Computed values

| Compound | Space group | Case | Theory | Result |
|---|---|---|---|---|
| Na2Ba3(CN2)4 | #14 | - | HSE06 | computed minimum vertical gap between the valence and conduction bands 4.56 eV; computed band gap including spin-orbit coupling 4.56 eV |
| FeCoNi3 intermetallic | #63 | - | r2SCAN | shear modulus μ 98 GPa; Young's modulus of elasticity 254 GPa |
| WC-type MoC | - | - | phonons alone in r²SCAN, at 300 K | electron mean free path λ at 300 K (r2SCAN, with any SOC correction) 22.5 nm; intrinsic (phonon-limited) resistivity ρ_e-ph at T = 300 K (r²SCAN plus SOC correction, if any) 8.44 μΩ cm |
| HfTiW4 intermetallic | #216 | (210) facet | r2SCAN | E_surf 3.31 J/m^2 |